DFT results

Compound & Case & Functional & Remark & Result \\
\hline
a-InGaZnO$_4$ model prepared by cooling at 3 K/ps & In atom (neighbours O at 2.04, 2.14, 2.28, 2.41 and 2.58 Å; H at 1.78 Å; nearest metal In at 3.14 Å; 1.78 Å from the defect) at an O vacancy with one H 3.6 Å away (charge -1; as H on metal; the missing O was bonded to 2 In and 1 Zn; the metals nearest to the vacant site are Zn at 1.4 Å, Ga at 1.5 Å, In at 2.4 Å, Zn at 2.9 Å and Zn at 3.5 Å) & LAK on r²SCAN geometries & such values missed their lab check, which had only other elements; a learned potential made the glass; metals trap two of the electrons, and in HSE06 such forms are almost never as stable as charge +1 & QCC C_Q for In-115 -325 MHz; EFG asymmetry parameter η 0.81 \\
Si-H bond of Si(OH)$_3$-H cleaved by HF with H$_3$O⁺ in water & reactants plus 3 explicit H2O, preformed etchant complex conc. 1 M, associative mechanism & LC-ωPBE-D3(BJ)/SMD//B3LYP-D4 & this method missed its lab check & relative Gibbs energy of the pre-reactive complex (25 °C, separated reactants as zero) 27.1 kJ/mol; Gibbs energy of activation for TS1 measured from the separated reactants (Si-F formation and H transfer, 25 °C) 69.3 kJ/mol; ΔG of the adduct intermediate with respect to the separate reactants at 25 °C 49.8 kJ/mol; ΔG(TS2, Si–H cleavage + H transfer) vs. separated reactants at 25 °C 77.5 kJ/mol; product-complex free energy at 25 °C, referenced to the free reactants -77.9 kJ/mol \\
amorphous oxide with a metal composition of In:Ga:Zn = 2:1:3 & O atom (of a hydroxyl; neighbours Ga at 1.87 Å (which has 4 O), In at 2.17 Å (5 O); H at 0.996 Å; 1.0 Å from the defect) at an O vacancy holding two H (charge +2; as one H on metal and a hydroxyl; the missing O was bonded to 1 Ga and 3 Zn; nearest metals Zn at 1.9 Å, Zn at 2.0 Å, Zn at 2.3 Å, Ga at 3.1 Å and Zn at 3.4 Å) & r²SCAN ΔSCF & a learned potential made the glass; without the cell's charged background, about 0.2 eV higher per unit of positive charge & O 1s BE shift vs. mean O BE of the defect-free film 1.75 eV \\
α-cristobalite SiO2(101) with 4.9 single silanols per nm² & band of the umbrella of CH3 bonded to C (mixed with the wag of CH2 bonded to C and N; 2 modes per cell) at the reacting site after the step O-H* + SiMe3(NEt2) → O-SiMe2(NEt2)* + CH4, 1.6 nm² cell & GGA-PBEsol & such values missed their lab check in r2SCAN+rVV10; the product may have lower forms & intensity-weighted band centre (harmonic) 1341 1/cm \\
amorphous In-Zn oxide (In:Zn = 1:5) & Zn atom (bonded to 4 O; 3.86 Å from the defect) at an O vacancy holding one H (charge +1; as H on metal; the missing O was bonded to 4 Zn; nearest metals Zn at 1.9 Å, Zn at 1.9 Å, Zn at 2.1 Å, Zn at 2.6 Å and Zn at 3.2 Å) & LAK on r²SCAN geometries & such values missed their lab check; a learned potential made the glass & ⁶⁷Zn quadrupolar coupling constant C_Q -24.9 MHz \\
(100) germanium with a 2×1 dimer reconstruction and every dimer atom singly H-terminated & etch step (*Ge)2(*GeH)GeCl + H2O(g) → (*Ge)2GeCl(OH) + *GeH2 (H2O breaking the Ge-Ge dimer bond), 1.28 nm² surface cell & transition-state theory on HSE06-D3(BJ)//r²SCAN+rVV10 & r2SCAN+rVV10 missed its lab check on barriers & log10 of the elementary-step rate per free surface site in s⁻¹ from the gas at p = 1 Torr and T = 25 °C -15.4; log10 of the elementary-step rate per free surface site in s⁻¹ from the gas at p = 1 Torr and T = 250 °C -7.7; log10 of the elementary-step rate per free surface site in s⁻¹ from the gas at p = 1 Torr and T = 600 °C -3.4; log₁₀[k(25 °C)/s⁻¹] for reaction from the adsorbed complex -9.9; log₁₀[k(250 °C)/s⁻¹] for reaction from the adsorbed complex -0.7 \\
CHCF$_2$* → CCF$_2$* + H* on Ir(100) & - & r²SCAN+rVV10//rev-vdW-DF2 & not checked against measurements & reaction energy with each species adsorbed separately -0.39 eV \\
Ga dangling bond with three N back-bonds plus an added F atom near the interface between Si$_3$N$_4$ and the polar faces of Al$_{0.25}$Ga$_{0.75}$N & in Al$_{0.25}$Ga$_{0.75}$N, 0.6 Å from the metal-polar Al$_{0.25}$Ga$_{0.75}$N(0001)/Si$_3$N$_4$ interface (no. 1) & TASK & one site in one model; one charge is only metastable; the glass itself may hold the carrier; a lower structure may be missing; the passivant also bonds to other atoms; involves a charge at which the stack's own anions bond to each other; the carrier is trapped on other atoms nearby; the same calculation in HSE06 missed its lab check & +2/+1 trap level above the Al$_{0.25}$Ga$_{0.75}$N valence band edge -0.13 eV \\